Simulation summary

Within PBE+D3(BJ), Cu2ZnSnS3Se [C2, #5] (remark: doubtful: it includes the strain energy of another functional's geometry) is found to have an energy relative to the P1 ordering with 50% unlike pairs of 0.806 meV/atom.